1. CoPt2Rh12 in I4/m, tetragonal: HSE12s (remark: doubtful: it includes the strain energy of another functional's geometry) energy of mixing from PtRh4 and CoRh4 in the I4/m structure -92.36 meV/atom